At the ωB97X-D3(BJ) level, gaseous Ag(PF3)⁺ (singlet, cation of: (trifluorophosphine)silver) shows an Ag–P distance of 2.411 Å.